orthorhombic RhFeMgO4(110) [Imma] was studied in r2SCAN+U, where its surface energy equals 1.69 J m⁻².
cubic SnSr3Te4(100) [Pm-3m] was studied in r2SCAN+rVV10, where its surface energy equals 0.40 J m⁻².
Pu2C3-type La2C3(411) was studied in r²SCAN, where its surface energy equals 0.91 J m⁻².
Within r²SCAN, monoclinic Cs2Hf3Ge3WO16(110) [Cm] is found to have a surface energy of 0.53 J m⁻².
rhombohedral ZnPd3Ca2(0001) [R-3m] was studied in r²SCAN, where its surface energy equals 1.13 J m⁻².
The (101) surface of CuBe2 [I4/mmm] was studied in r²SCAN, where its surface energy equals 2.21 J m⁻².
The (010) surface of Zn2BeTe3 [Imm2] was studied in r²SCAN, where its surface energy equals 0.34 J m⁻².
tetragonal Pd5ScAs(113) [P4/mmm] was studied in r²SCAN, where its surface energy equals 1.47 J m⁻².